DFT results

Q: What does GW (G₀W₀@PBE) give for trigonal Mg2BaSb2 (#164)?
A: The computed lowest direct bandgap is 2.117 eV.